First-principles data

4H-SiC, pair made of a vanadium substitutional on Si and a Cl substitutional on C, 4H polytype, charge +1, spin 3/2, on the quasi-cubic site of C and the quasi-cubic site of Si, about Cs symmetry, nucleus: Si with 4 C at 1.85 to 1.93 Å, 2.69 Å from the atom with the most spin | r2SCAN on HSE06 geometries (remark: the isotropic part lacks core polarization) | Si-29 contact hyperfine constant: -11.4 MHz | anisotropic HF interaction constant b for ²⁹Si (defined by A∥ = a + 2b): -0.50 MHz
B4 ZnO, Cr substitutional on Zn (CrZn), spin magnetic moments of 2 and 3 μB in charge states +2 and +1, respectively | HSE06 (remark: such barriers missed their lab check, and real ones can be far lower) | ΔEb for hole capture, q = +1 (classical, from potential energy curves along the configuration coordinate): 0.01 eV
2H-AlN, pair made of a N-site vacancy and a S substitutional on N (VN–SN), charge -1, spin 1/2, about C1 symmetry, nucleus: S with 4 Al at 2.21 to 2.33 Å, part of the defect, 3.46 Å from the atom with the most spin | DD-PBE0 on HSE06 geometries (remark: the sign means little, as η is near 1) | CQ(³³S): -3.14 MHz
an O vacancy near the interface of amorphous Al2O3 on amorphous SiO2, 0.5 Å into the amorphous Al2O3 from interface 2, total charge +1, reaction: H in the O vacancy → the vacancy + H on a nearby anion | HISS (remark: one path at one site in one model; not checked against measurements) | forward reaction barrier: 2.58 eV | backward barrier: 1.44 eV | EFS − EIS: 1.15 eV
interstitial H near the interface of HfO2/SiO2 on Si(110), 1.8 Å into the amorphous SiO2 from interface 1, the upper (110) face of Si against SiO2, bonded to 1 O at charge +1, bonded to 1 Hf + 1 Si at charge -1 | HSE06 (remark: one site in one model) | total spin moment in charge state +1: 0.00 μB | shortest interatomic distance from the H atom to a bonded neighbour, O, charge state +1: 0.991 Å | IAO atomic charge of H for the defect in charge state +1: 0.40 e
IrCl(CO)3(a) → IrCl(CO)2(a) + CO(a) on Ir(111) precovered with 5.8 × 10¹⁴ NH/cm², slab cell with a surface area of 1.03 nm² | harmonic transition-state theory on r2SCAN+rVV10//rev-vdW-DF2 (remark: the same calculation in rev-vdW-DF2 missed its lab check on clean surfaces' barriers; the layer rearranges into a higher form than its reference, and a lower one may exist; may be too fast, as any rise to the separated fragments isn't counted) | log10 of the reactive sticking coefficient at 300 °C, neglecting site blocking by the layer: 0.0
Mn_6 on clean MgO(100), most favorable lying-down configuration | r2SCAN+rVV10 | shortest Mn-Mn internuclear distance in the cluster: 2.65 Å | min. distance to a surface oxygen atom: 2.14 Å | total Bader charge of the cluster: -0.06 e | net Hirshfeld spin moment of the cluster: 0.0 μB | cluster–support adhesion energy, E_adh (gas-phase cluster fixed in the adsorbed geometry as reference, positive for binding): 5.07 eV
reaction Ni(dmap)2* → Ni(CH3N(CH3)CHCH(CH3)O)(dmap)* + H* on Ni/Si-terminated NiSi(111) precovered with 5.2 Cl per nm², 1.54 nm² cell, dmap: 1-dimethylamino-2-propoxide | optB88-vdW//rev-vdW-DF2 (remark: the same calculation in rev-vdW-DF2 missed its lab check on clean surfaces' barriers; the layer rearranges into a higher form than its reference, and a lower one may exist; the search may have missed a lower arrangement of the layer; the clean surface was searched harder than the layer) | change in transition-state energy from the clean surface, with both energies relative to the gas: 0.87 eV
unmodified α-Al2O3(0001) surface, reaction AlCl3(CO)* + CO(g) → AlCl3(CO)2* at a top Al atom (originally bonded to 3 O), 1.37 nm² slab cell | ωB97M-V//r2SCAN+rVV10 (remark: not checked against measurements; a state may be metastable; the last uptake includes an O atom's return to its site) | reaction energy of ligand uptake: -0.17 eV
hydroxylated α-cristobalite SiO2(101) (single silanols, 4.9 OH/nm²), band of the symmetric Si-C stretch of CH3 bonded to Si (mixed with the symmetric Si-O stretch of O bonded to two Si; one mode per cell) at the reacting site before the step O-SiMe3* + AlCl3 → O-AlCl2* + SiMe3Cl (earlier: SiMe3(NMe2) binds at O-H and loses NMe2 as HNMe2), 1.6 nm² per periodic cell | r2SCAN+rVV10 (remark: less sure, as it couples to atoms that were held) | contrib. of named motion to band: 72 %
amorphous In-Ga-Zn oxide (In:Ga:Zn = 1:4:1), Ga atom (neighbours O at 1.83, 1.83, 1.86 and 1.92 Å; nearest metal Ga at 2.74 Å; 2.32 Å from the defect) at an O vacancy (charge +2; the missing O was bonded to 2 Ga and 1 Zn; nearest metals Ga at 2.3 Å, Zn at 2.4 Å, Ga at 2.6 Å, Ga at 3.5 Å and Ga at 3.6 Å) | r2SCAN (remark: not checked against measurements; a learned potential made the glass; without the cell's charged background, about 0.2 eV higher per unit of positive charge; with the core hole its sign may differ) | initial-state contribution to the Ga 1s binding energy shift from the average over Ga atoms in the defect-free film: 0.41 eV | change in the atom's initial-state Ga 1s binding energy on introducing the defect: 0.82 eV
dimerized Ge(100) (2×1) fully covered by OH/H pairs, one per dimer, with the OH groups in line along one side of the row, C atom (in C2H5Zn; bonded to 3 H and C) of the adsorbed product of the step O-H* + ZnEt2 → O-ZnEt* + C2H6, surface coverage 0.78 nm⁻² | HSE06 ΔSCF on r2SCAN+rVV10 geometries (remark: not checked against measurements; the product may have lower forms) | ΔEB(C 1s) versus C bonded to 3 H and C in ZnEt2 vapour: -0.97 eV
aqueous cleavage of the Si-O bond of Si(OH)2F-OH by HO2⁻ (keeping its O-O bond), 3 added explicit waters, c(etchant) = 1 mol/L, along the associative path | LC-ωPBE-D3(BJ)/SMD//B3LYP-D4 (remark: this method missed its lab check; the change with temperature is unreliable) | log10 of the pseudo-first-order Eyring rate constant per bond in s⁻¹ at 80 °C and 1 mol/L etchant: 4.3
reaction MoO2(acac)2* → MoO(acac)2* + O* on Mo(321) precovered with 5.4 CH3 per nm², 1.67 nm² cell, acac: acetylacetonate | optB88-vdW//rev-vdW-DF2 (remark: the same calculation in rev-vdW-DF2 missed its lab check on clean surfaces' barriers; the layer rearranges into a higher form than its reference, and a lower one may exist; the barrier may be far too high, as the path may not begin at the reactant's lowest pose; the search may have missed a lower arrangement of the layer) | reaction barrier measured from the adsorbed reactant: 1.49 eV
Ga7AlAs8 (F-43m), Ir substitutional on Ga (IrGa), alloy with ordered site occupancy, 4a crystallographic site with 4 adjacent arsenic atoms, 2.46 Å away on average | r2SCAN with HSE06 band edges (remark: a charge may not be stable) | most positive stable charge: 2 e
Au (Fm-3m), one fluorine atom captured by a single vacancy, equilibrium vacancies, 1 bar F2, compound formation excluded | RPBE on rescaled r2SCAN geometries (remark: not checked against measurements; it has a very soft mode at the vacancy, so its vibrations are rough; beyond the dilute limit, so only a formal value) | base-10 logarithm of the solid solubility of fluorine at 100 °C in atoms per matrix atom: 7.3 | base-10 logarithm of the solid solubility of fluorine at 400 °C in atoms per matrix atom: 3.0 | base-10 logarithm of the solid solubility of fluorine at 800 °C in atoms per matrix atom: 1.2